DFT results

Calculations on the band of the umbrella of CH3 bonded to N (3 modes per cell) at the reacting site after the step Si-H* + Hf(NEtMe)4 → Si-Hf(NEtMe)3* + HNEtMe on Si(100)-(2×1), with one H on each dimer atom (1.2 nm² cell) with r²SCAN+rVV10 (remark: the product may have lower forms) yield a portion of the band attributable to the stated motion of 80 %.
Calculations on the band of the skeletal bend at C bonded to Mo and O (mixed with the skeletal bend at Mo bonded to five C and O; antisymmetric Mo-C stretch of C bonded to Mo and O; the 4th highest in wavenumber of 4 such; 5 modes per cell) at the reacting site after the step Mo(CO)6 → Mo(CO)5* + CO on low-cristobalite SiO2(101) (single-silanol coverage: 4.9 nm⁻²) (cell area 1.6 nm²) with r²SCAN+rVV10 (remark: the product may have lower forms; less sure, as it couples to atoms that were held) yield a portion of the band attributable to the stated motion of 52 %.